Calculated properties

With PET-OMAD-S (machine-learned potential), we obtain for Ga₃AsSb₂ (space group P4̄m2, no. 115) an isotropic average of the lattice thermal conductivity tensor at 300 K of 15.41 W/m-K, a κ_lat ⊥ c at 300 K of 16.49 W/m-K, a c-axis component of the lattice thermal conductivity tensor at 300 K of 13.26 W/m-K and an average lattice thermal conductivity of the isotopically pure crystal at 300 K of 15.66 W/m-K.

Calculations on the lutetium bismuth vanadium oxide LuBiV₂O₈ (space group I4̄, no. 82) with HSE yield a wavenumber of the lowest-lying optical phonon at the Brillouin zone centre (negative if imaginary) of 64.47 1/cm.

With MACE-MPA-0 (machine-learned potential), we obtain for IrPtAl₂ intermetallic (space group Fm3̄m, no. 225) a volume of 14.1 A^3/atom.

Calculations on the manganese iridium cobalt germanide MnIrCoGe (space group F4̄3m, no. 216) (6 GPa) with r²SCAN (remark: without LO-TO splitting) yield a highest Γ-point phonon frequency of 269 1/cm.

Calculations on the zirconium gold indium nitride Zr₄AuInN₂ (space group P6̄m2, no. 187) with HSE yield a computed energy band gap of 0.00 eV.

With r2SCAN-L, we obtain for HfNi2Si2 (space group I4/mmm) (at 10 GPa) a volume of 12.8 A^3/atom.

With HSE, we obtain for BeZn3SeTeS2 (space group Pmm2) a ΔHf of -0.82 eV atom⁻¹.

With SevenNet-0 (machine-learned potential), we obtain for ScNi₄Ga intermetallic (space group Cmmm, no. 65) a B0 of 154 GPa.

Calculations on hafnium disilicide (space group P6₄22, no. 181) (fixed TaSi₂ cell) with PBEsol+SOC yield a computed energy band gap of 0.00 eV. Experiment gives unstrained HfSi2 (Cmcm) a band gap of 0 eV (metallic, no gap).

Calculations on RbLiCl2 (space group P4/nmm) (+0.8% uniaxial strain along [001]) with r²SCAN yield a total (electronic + ionic) dielectric constant of 6.9.

Calculations on SnSi4 (space group R-3m) with r²SCAN yield a theoretical density of 3.361 g/cc, an average nearest-neighbor distance ⟨dNN⟩ of 2.398 Å, an a of 4.004 Å, a unit-cell edge length c of 49.31 Å and an average distance from the Sn site to its 4 nearest neighbors of 2.539 Å.

With GGA-PBEsol, we obtain for Cs₂Cu₂Cl₂IBr (space group Amm2, no. 38) a volume of 30.5 A^3/atom.

Calculations on TbSCl (space group P4/nmm, no. 129) with HSE yield a maximum local spin moment of 5.989 Bohr magnetons.

With HSE, we obtain for the potassium strontium zinc sulfide K₂SrZn₂S₄ (space group C2/m, no. 12) a computed energy band gap of 3.19 eV.

Calculations on the cadmium magnesium oxide CdMg₄O₅ (space group I4̄m2, no. 119) (under +4.5% shear between [001] and [100]) with r²SCAN yield a total (electronic + ionic) dielectric constant of 6.6.

With DFT-LDA, we obtain for the indium tin chromium fluoride InSnCrF₆ (space group P3, no. 143) (remark: doubtful) a directional harmonic mean hole mass ⟨1/mh*⟩⁻¹ of 6.884 mₑ.